At the PBE0-D3(BJ)/SMD//B3LYP-D4 level, the aqueous cleavage of the Si-O bond of Si(OPO(OH)2)(OSiH3)2-OSiH3 (a cluster model of SiO2) by HF (3 added explicit waters, c(etchant) = 1 mol/L, along the associative path) (remark: this method missed its lab check) shows a G(product complex) − G(separated reactants) at 25 °C of -17.7 kJ mol⁻¹.
According to r²SCAN-D4/SMD//B3LYP-D4, the aqueous cleavage of the Si-O bond of Si(OH)F2-OSiH3 (a cluster model of SiO2) by H3PO4 with H3O⁺ (3 further explicit waters, etchant at 1 mol/L, its parts already together, associative path) (remark: this method missed its lab check) has a G(product complex) − G(separated reactants) at 25 °C of 32.4 kJ mol⁻¹.
According to PBE0-D3(BJ)/SMD//B3LYP-D4, the aqueous cleavage of the Si-H bond of SiH3-H by OH⁻ (3 further explicit waters, etchant at 1 mol/L, associative path) (remark: this method missed its lab check) has a G(product complex) − G(separated reactants) at 25 °C of -60.5 kJ mol⁻¹.
At the ωB97M-V/SMD//B3LYP-D4 level, the aqueous oxidation of the Si-Si bond of SiF-Si across the dimer of a nine-atom cage cut from Si(100) and capped with H (a cluster model of silicon) by HO2⁻ (multistep oxidation in 1 M etchant with 3 extra explicit solvent waters) (remark: this method missed its lab check) shows a G(product complex) − G(separated reactants) at 25 °C of -527.9 kJ mol⁻¹.
According to r²SCAN-D4/SMD//B3LYP-D4, Si–N bond rupture upon H$_3$PO$_4$ attack on the silicon nitride model compound SiF$_3$-NH$_2$ in aqueous media (3 added explicit waters, c(etchant) = 1 mol/L, along the associative path) (remark: this method missed its lab check) has a G(product complex) − G(separated reactants) at 25 °C of -80.7 kJ mol⁻¹.
At the ωB97M-V/SMD//B3LYP-D4 level, the reaction of SiF$_3$-NHSiH$_3$ (SiN cluster model) with liquid water to break the Si-N bond (in neat water with 3 additional explicit waters, associative route) (remark: this method missed its lab check) shows a G(product complex) − G(separated reactants) at 25 °C of -48.3 kJ mol⁻¹.
At the r²SCAN-D4/SMD//B3LYP-D4 level, the aqueous cleavage of the Si-O bond of SiF3-OSiH3 (a cluster model of SiO2) by water (helped by H2PO4⁻) (3 further explicit waters, etchant at 1 mol/L, associative path) (remark: this method missed its lab check) shows a G(product complex) − G(separated reactants) at 25 °C of -2.5 kJ mol⁻¹.
At the PBE0-D3(BJ)/SMD//B3LYP-D4 level, the aqueous cleavage of the Al-O bond of [Al(OH)3-OSi(OH)3]⁻ (a cluster model of a silicate of Al) by HF2⁻ (3 further explicit waters, etchant at 1 mol/L, a path on which the metal first binds the new group) (remark: this method missed its lab check; continuum solvation is poor at so high a charge; includes the metal's uptake of water; the metal may hold too few waters; forms with a further bridge, which can be much lower, were left out) shows a G(product complex) − G(separated reactants) at 25 °C of -5.7 kJ mol⁻¹.
At the r²SCAN-D4/SMD//B3LYP-D4 level, the aqueous oxidation of the Si-Si bond of Si(GeH3)(SiH3)(OH)-SiH3 (a cluster model of SiGe) by peracetic acid (multistep oxidation in 1 M etchant with 3 extra explicit solvent waters) (remark: this method missed its lab check) shows a G(product complex) − G(separated reactants) at 25 °C of -489.2 kJ mol⁻¹.
At the ωB97M-V/SMD//B3LYP-D4 level, the aqueous cleavage of the Si-N bond of Si(NH2)3-NHSiH3 (a cluster model of silicon nitride) by H2O2 (keeping its O-O bond) (3 added explicit waters, c(etchant) = 1 mol/L, along the associative path) (remark: this method missed its lab check) shows a G(product complex) − G(separated reactants) at 25 °C of -38.7 kJ mol⁻¹.
According to LC-ωPBE-D3(BJ)/SMD//B3LYP-D4, the aqueous cleavage of the Si-O bond of Si(CH3)(OH)2-OSiH3 (a cluster model of a low-k organosilicate) by HF with HCl (3 further explicit waters, etchant at 1 mol/L, its parts already together, associative path) (remark: this method missed its lab check) has a G(product complex) − G(separated reactants) at 25 °C of 8.9 kJ mol⁻¹.
At the ωB97M-V/SMD//B3LYP-D4 level, the aqueous reaction In(OH)$_2$(H$_2$O)-OSi(OH)$_3$ + F⁻ (In–O cleavage, In silicate cluster model) (microsolvated by 3 extra waters, 1 mol/L etchant, metal binds the entering ligand first) (remark: this method missed its lab check; includes the metal's uptake of water; the metal may hold too few waters; forms with a further bridge, which can be much lower, were left out) shows a G(product complex) − G(separated reactants) at 25 °C of -11.4 kJ mol⁻¹.